First-principles data

Calculations on an O atom (bonded to 1 In, 1 Ga and 2 Zn; 3.90 Å from the defect) at an O vacancy (charge 0; the missing O was bonded to 2 In, 1 Ga and 1 Zn; nearest metals In at 2.0 Å, In at 2.1 Å, Ga at 2.4 Å, Zn at 2.4 Å and In at 3.2 Å) in InGaZnO4 in the amorphous phase with r²SCAN (remark: such values missed their lab check; a learned potential made the glass) yield a ¹⁷O quadrupole coupling constant (C_Q) of -1.43 MHz and an asymmetry parameter η of the electric field gradient tensor of 0.71.